Simulation summary

When the intermediate in the aqueous oxidation of the Si-Si bond of SiF-Si across the dimer of a nine-atom cage cut from Si(100) and capped with H (a cluster model of silicon) by peracetic acid (3 further explicit waters, etchant at 1 mol/L, multistep oxidation; at this point: adduct) is calculated with ωB97M-V/SMD//B3LYP-D4, the bond order (Wiberg) of the Si–Si linkage to the departing fragment is 0.92, the charge of the central Si in Knizia's intrinsic atomic orbital scheme is 0.72 e, the IAO charge on the leaving Si is -0.01 e and the Si-O WBO (newly formed bond) is 0.33.
We ran ωB97M-V/SMD//B3LYP-D4 on the first transition state in the aqueous cleavage of the Si-Si bond of SiH2(OH)-Si(SiH3)3 (a cluster model of silicon) by F⁻ (3 further explicit waters, etchant at 1 mol/L, associative path; at this point: Si-F forms) and found that its bond order (Wiberg) of the Si–Si linkage to the departing fragment is 0.91, its charge of the central Si in Knizia's intrinsic atomic orbital scheme is 0.95 e, its IAO charge on the leaving Si is -0.22 e and its forming-bond Si–F Wiberg index is 0.19.
When the second transition state in the aqueous cleavage of the Si-Si bond of SiH(OH)-SiH2 in the ring SiH(OH)(SiH2)4 (a cluster model of amorphous silicon) by HF (3 further explicit waters, etchant at 1 mol/L, associative path; at this point: Si-Si breaks) is calculated with ωB97M-V/SMD//B3LYP-D4, the bond order (Wiberg) of the Si–Si linkage to the departing fragment is 0.13, the charge of the central Si in Knizia's intrinsic atomic orbital scheme is 1.23 e and the IAO charge on the leaving Si is -0.33 e.
We ran ωB97M-V/SMD//B3LYP-D4 on the first transition state in the aqueous oxidation of the Si-Si bond of SiH2(OH)-Si(SiH3)3 (a cluster model of silicon) by H2O2 (3 further explicit waters, etchant at 1 mol/L, multistep oxidation; at this point: Si-O forms and H transfer) and found that its bond order (Wiberg) of the Si–Si linkage to the departing fragment is 0.89, its charge of the central Si in Knizia's intrinsic atomic orbital scheme is 0.92 e, its IAO charge on the leaving Si is -0.24 e and its forming-bond Si–O Wiberg index is 0.32.
When the intermediate in the aqueous oxidation of the Si-Si bond of SiH3-SiH3 (a cluster model of silicon) by HO2⁻ (3 further explicit waters, etchant at 1 mol/L, multistep oxidation; at this point: with the bond whole) is calculated with ωB97M-V/SMD//B3LYP-D4, the bond order (Wiberg) of the Si–Si linkage to the departing fragment is 0.98, the charge of the central Si in Knizia's intrinsic atomic orbital scheme is 0.34 e and the IAO charge on the leaving Si is 0.50 e.
We ran ωB97M-V/SMD//B3LYP-D4 on the second transition state in the aqueous oxidation of the Si-Si bond of Si(OH)-Si under the dimer of a nine-atom cage cut from Si(100) and capped with H (a cluster model of silicon) by peracetic acid (3 further explicit waters, etchant at 1 mol/L, multistep oxidation; at this point: Si-O forms, Si-Si breaks and O-O breaks) and found that its bond order (Wiberg) of the Si–Si linkage to the departing fragment is 0.80, its charge of the central Si in Knizia's intrinsic atomic orbital scheme is 0.78 e and its IAO charge on the leaving Si is 0.17 e.
We ran ωB97M-V/SMD//B3LYP-D4 on the second transition state in the aqueous cleavage of the Si-Si bond of Si(OH)2-Si on an edge of a ten-atom cage cut from silicon and capped with H, as on a (100) face (a cluster model of silicon) by HF2⁻ (3 further explicit waters, etchant at 1 mol/L, associative path; at this point: Si-Si breaks) and found that its bond order (Wiberg) of the Si–Si linkage to the departing fragment is 0.35, its charge of the central Si in Knizia's intrinsic atomic orbital scheme is 1.45 e and its IAO charge on the leaving Si is -0.36 e.
When the first intermediate in the aqueous cleavage of the Si-Si bond of Si(OH)-Si under the dimer of a nine-atom cage cut from Si(100) and capped with H (a cluster model of silicon) by HF (3 further explicit waters, etchant at 1 mol/L, associative path; at this point: adduct) is calculated with ωB97M-V/SMD//B3LYP-D4, the bond order (Wiberg) of the Si–Si linkage to the departing fragment is 0.78, the charge of the central Si in Knizia's intrinsic atomic orbital scheme is 0.79 e, the IAO charge on the leaving Si is 0.02 e and the Si-F WBO (newly formed bond) is 0.34.
When the second intermediate in the aqueous cleavage of the Si-Si bond of SiHF2-SiH3 (a cluster model of silicon) by F⁻ (3 further explicit waters, etchant at 1 mol/L, associative path; at this point: adduct) is calculated with ωB97M-V/SMD//B3LYP-D4, the bond order (Wiberg) of the Si–Si linkage to the departing fragment is 0.84, the charge of the central Si in Knizia's intrinsic atomic orbital scheme is 1.38 e, the IAO charge on the leaving Si is 0.22 e and the Si-O WBO (newly formed bond) is 0.28.
When the transition state in the aqueous oxidation of the Si-Si bond of Si(SiH3)F2-SiH3 (a cluster model of silicon) by Br2 (3 further explicit waters, etchant at 1 mol/L, one-step oxidation; at this point: Si-O forms, Si-Br forms, Si-Si breaks, Br-Br breaks and H transfer) is calculated with ωB97M-V/SMD//B3LYP-D4, the bond order (Wiberg) of the Si–Si linkage to the departing fragment is 0.87, the charge of the central Si in Knizia's intrinsic atomic orbital scheme is 1.21 e, the IAO charge on the leaving Si is 0.26 e and the forming-bond Si–O Wiberg index is 0.34.
We ran ωB97M-V/SMD//B3LYP-D4 on the first transition state in the aqueous cleavage of the Si-Si bond of Si(SiH3)F2-SiH3 (a cluster model of silicon) by NH3 (3 further explicit waters, etchant at 1 mol/L, associative path; at this point: Si-N forms and Si-O forms) and found that its bond order (Wiberg) of the Si–Si linkage to the departing fragment is 0.90, its charge of the central Si in Knizia's intrinsic atomic orbital scheme is 1.15 e and its IAO charge on the leaving Si is 0.29 e.
We ran ωB97M-V/SMD//B3LYP-D4 on the second transition state in the aqueous oxidation of the Si-Si bond of Si(SiH3)2F-SiH3 (a cluster model of silicon) by HO2⁻ (3 further explicit waters, etchant at 1 mol/L, multistep oxidation; at this point: Si-O forms and Si-O breaks) and found that its bond order (Wiberg) of the Si–Si linkage to the departing fragment is 0.95, its charge of the central Si in Knizia's intrinsic atomic orbital scheme is 0.54 e and its IAO charge on the leaving Si is 0.42 e.
When the second transition state in the aqueous oxidation of the Si-Si bond of Si(AsH2)(SiH3)(OH)-SiH3 (a cluster model of silicon with arsenic) by H2O2 (3 further explicit waters, etchant at 1 mol/L, multistep oxidation; at this point: Si-O forms, Si-Si breaks, O-O breaks and H transfer) is calculated with ωB97M-V/SMD//B3LYP-D4, the bond order (Wiberg) of the Si–Si linkage to the departing fragment is 0.70, the charge of the central Si in Knizia's intrinsic atomic orbital scheme is 0.84 e and the IAO charge on the leaving Si is 0.29 e.
When the intermediate in the aqueous oxidation of the Si-Si bond of SiH-Si across the dimer of a nine-atom cage cut from Si(100) and capped with H (a cluster model of silicon) by HO2⁻ (3 further explicit waters, etchant at 1 mol/L, multistep oxidation; at this point: with the bond whole) is calculated with ωB97M-V/SMD//B3LYP-D4, the bond order (Wiberg) of the Si–Si linkage to the departing fragment is 0.89, the charge of the central Si in Knizia's intrinsic atomic orbital scheme is 0.00 e and the IAO charge on the leaving Si is 0.41 e.
We ran ωB97M-V/SMD//B3LYP-D4 on the first transition state in the aqueous cleavage of the Si-Si bond of SiH(OSiH3)(SiH3)-SiH3 (a cluster model of silicon's native oxide) by OH⁻ (3 further explicit waters, etchant at 1 mol/L, associative path; at this point: Si-O forms and H transfer) and found that its bond order (Wiberg) of the Si–Si linkage to the departing fragment is 0.96, its charge of the central Si in Knizia's intrinsic atomic orbital scheme is 0.68 e, its IAO charge on the leaving Si is 0.36 e and its forming-bond Si–O Wiberg index is 0.13.
When the third transition state in the aqueous oxidation of the Si-Si bond of SiH2(OH)-SiH(SiH3)2 (a cluster model of silicon) by peracetic acid (3 further explicit waters, etchant at 1 mol/L, multistep oxidation; at this point: Si-O forms, Si-Si breaks, O-O breaks and 2 H transfers) is calculated with ωB97M-V/SMD//B3LYP-D4, the bond order (Wiberg) of the Si–Si linkage to the departing fragment is 0.75, the charge of the central Si in Knizia's intrinsic atomic orbital scheme is 1.00 e and the IAO charge on the leaving Si is -0.02 e.
We ran ωB97M-V/SMD//B3LYP-D4 on the transition state in the aqueous oxidation of the Si-Si bond of SiH2-SiH2 in the ring SiH2(SiH2)3 (a cluster model of amorphous silicon) by H2O2 (3 further explicit waters, etchant at 1 mol/L, one-step oxidation; at this point: 2 Si-O bonds form, Si-Si breaks, O-O breaks and 3 H transfers) and found that its bond order (Wiberg) of the Si–Si linkage to the departing fragment is 0.71, its charge of the central Si in Knizia's intrinsic atomic orbital scheme is 0.55 e, its IAO charge on the leaving Si is 0.14 e and its forming-bond Si–O Wiberg index is 0.46.
We ran ωB97M-V/SMD//B3LYP-D4 on the second transition state in the aqueous cleavage of the Si-Si bond of Si(OH)3-SiH3 (a cluster model of silicon) by HF with acetic acid (3 further explicit waters, etchant at 1 mol/L, its parts already together, associative path; at this point: Si-Si breaks and H transfer) and found that its bond order (Wiberg) of the Si–Si linkage to the departing fragment is 0.16, its charge of the central Si in Knizia's intrinsic atomic orbital scheme is 1.95 e and its IAO charge on the leaving Si is -0.30 e.
We ran ωB97M-V/SMD//B3LYP-D4 on the second transition state in the aqueous cleavage of the Si-Si bond of Si(SiH3)2(OH)-SiH3 (a cluster model of silicon) by HF with acetic acid (3 further explicit waters, etchant at 1 mol/L, its parts already together, associative path; at this point: Si-Si breaks and H transfer) and found that its bond order (Wiberg) of the Si–Si linkage to the departing fragment is 0.08, its charge of the central Si in Knizia's intrinsic atomic orbital scheme is 1.08 e and its IAO charge on the leaving Si is -0.21 e.
When the intermediate in the aqueous cleavage of the Si-Si bond of Si(OSiH3)2(SiH3)-SiH3 (a cluster model of silicon under its native oxide) by HF (3 further explicit waters, etchant at 1 mol/L, associative path; at this point: adduct) is calculated with ωB97M-V/SMD//B3LYP-D4, the bond order (Wiberg) of the Si–Si linkage to the departing fragment is 0.91, the charge of the central Si in Knizia's intrinsic atomic orbital scheme is 1.12 e, the IAO charge on the leaving Si is 0.31 e and the Si-F WBO (newly formed bond) is 0.41.
When the third transition state in the aqueous cleavage of the Si-Si bond of Si(OH)F2-SiH3 (a cluster model of silicon) by HF2⁻ (3 further explicit waters, etchant at 1 mol/L, associative path; at this point: Si-Si breaks) is calculated with ωB97M-V/SMD//B3LYP-D4, the bond order (Wiberg) of the Si–Si linkage to the departing fragment is 0.12, the charge of the central Si in Knizia's intrinsic atomic orbital scheme is 2.03 e and the IAO charge on the leaving Si is -0.27 e.
We ran ωB97M-V/SMD//B3LYP-D4 on the first intermediate in the aqueous cleavage of the Si-Si bond of SiH(GeH3)2-SiH3 (a cluster model of SiGe) by HF2⁻ (3 further explicit waters, etchant at 1 mol/L, associative path; at this point: adduct) and found that its bond order (Wiberg) of the Si–Si linkage to the departing fragment is 0.98, its charge of the central Si in Knizia's intrinsic atomic orbital scheme is 0.38 e, its IAO charge on the leaving Si is 0.35 e and its Si-F WBO (newly formed bond) is 0.24.
We ran ωB97M-V/SMD//B3LYP-D4 on aqueous-phase Si(SiH3)(OH)F-SiH3 (reactant, before attack at the bond written as a dash) and found that its bond order (Wiberg) of the Si–Si linkage to the departing fragment is 0.94, its charge of the central Si in Knizia's intrinsic atomic orbital scheme is 1.12 e, its IAO charge on the leaving Si is 0.35 e, its E(HOMO) is -9.457 eV and its lowest virtual orbital energy ε_L (possibly a diffuse state) is 0.825 eV.
We ran ωB97M-V/SMD//B3LYP-D4 on aqueous SiF2-Si on an edge of a ten-atom cage cut from silicon and capped with H, as on a (100) face (reactant, before attack at the bond written as a dash) and found that its bond order (Wiberg) of the Si–Si linkage to the departing fragment is 0.93, its charge of the central Si in Knizia's intrinsic atomic orbital scheme is 1.21 e, its IAO charge on the leaving Si is -0.04 e, its E(HOMO) is -9.272 eV and its lowest virtual orbital energy ε_L (possibly a diffuse state) is 0.209 eV.